Calculated properties

Crystal & System & Theory & Remark & log10 of the surface reaction rate constant relative to the adsorbed state, k in s⁻¹, T = 400 °C \\
\hline
a-HfO$_2$ with 6.7 F/nm² & reaction MoCl5 → MoCl4* + Cl* at a full inhibitor layer of (dimethylamino)trimethylsilane (bound by SiMe3(NMe2) + F* → C2H6N* + SiC3H9F; 2.5 per nm²), 1.19 nm² cell, gas at 10 Pa & transition-state theory on optB88-vdW//r2SCAN+rVV10 & not checked against measurements; one patch of a glass that a learned potential made; the slab has a lower form; with estimated vibrations & 4.5 \\